Formula; Symmetry; Functional; Maximum local spin moment [μB]
SrMgMnF6; P-31c, No. 163; PBE+U; 4.670
V4Tl3O8; Pmmn, No. 59; r²SCAN; 1.720
MnCo3Ge2; Pnma, No. 62; GGA-PBE; 3.150
KSrNiO3; Cmce, No. 64; PBE+U; 1.980